Crystal, Symmetry, System, Theory, Remark, Isotropic hyperfine coupling A_iso of the ⁷³Ge nucleus [MHz], Uniaxial part (A∥ − A_iso)/2 of the Ge-73 hyperfine tensor [MHz]
diamond-cubic Ge, "Fd-3m, cubic", "substitutional Si atom paired with a substitutional S atom, at the measured lattice, charge +1, spin 1/2, about Cs symmetry, nucleus: Ge with 4 Ge at 2.44 to 2.45 Å, 3.92 Å from the atom with the most spin", PBEsol on HSE06 geometries, the isotropic part lacks core polarization, -13.3, -1.00